## ordered Co3Ge0.5Si0.5 (P4/mmm), isolated Cu impurity
DFT (r2SCAN) results
change of volume by one atom of Cu: 0.7 Å³